O vacancy near the interface of monoclinic ZrO2 with its (001) face on amorphous SiO2, 5.9 Å into monoclinic ZrO2 from interface 2, site bonded to 3 Zr; HISS (remark: one site in one model; the same calculation in HSE06 missed its lab check); trap energy above the monoclinic ZrO2 valence band, +2/+1 transition: 4.37 eV; trap energy above the monoclinic ZrO2 valence band, +1/0 transition: 4.80 eV; trap energy above the monoclinic ZrO2 valence band, 0/-1 transition: 5.81 eV; trap energy above the monoclinic ZrO2 valence band, -1/-2 transition: 6.02 eV